| Compound | Symmetry | Functional | Density of states within about 0.4 eV of the Fermi energy [states/eV per atom] |
|---|---|---|---|
| Ge | Ia-3 | GGA-PBEsol | 0.223 |